Calculated properties

1. As2Se3 (#164), (0001) surface, terminated by Se over As, from the bulk band edges: r²SCAN+rVV10 electron affinity χ 4.63 eV
2. huntite-type Al3B4HoO12, (01-12) surface, terminated by O over HoBO (out of HoAlB2O2) and O, from the bulk band edges: HSE06 (remark: 4f levels left out) electron affinity χ 0.93 eV